Computed values

tetragonal Sn₂Ge₂SSe₃ (I4/mmm, No. 139), pressure: 4 GPa | HSE | computed band gap: 0.00 eV
trigonal CaYPd₂As₂ (P-3m1, No. 164) | vdW-DF3-opt2 | computed band gap: 0.00 eV
cubic RhBiSe (P2₁3, No. 198), biaxially strained by +2% in the (111) plane | sX-LDA | computed band gap: 0.30 eV
C18H10Br2N2O4 (P21/c) | DFT-LDA | computed band gap: 0.58 eV
triclinic Hf₂V₇C₆ (P1, No. 1) | HSE | computed band gap: 0.00 eV
rhombohedral NaLi₂Rh₃Se₆ (R-3, No. 148) | HSE | computed band gap: 1.52 eV
RhCu2Al4 (Cmmm), +2% biaxial strain in the (001) plane | HSE | computed band gap: 0.00 eV
monoclinic C₅FeO₅ (C2/c, No. 15), biaxially strained by -1% in the (001) plane | HSE06+D3 | computed band gap: 4.90 eV
orthorhombic CClN (Pmmn, No. 59), pressure: 3 GPa | DD-r²SCANH | computed band gap: 8.65 eV
tetragonal TlAlPo₂ (I4/mcm, No. 140) | HSEsol | computed band gap: 0.62 eV
orthorhombic Ta₆CrMo₅ (Immm, No. 71), biaxially strained by +1.5% in the (010) plane | HSE12 | computed band gap: 0.00 eV
trigonal Ga₂TeS (P-3m1, No. 164) | r²SCAN+rVV10 | computed band gap: 0.23 eV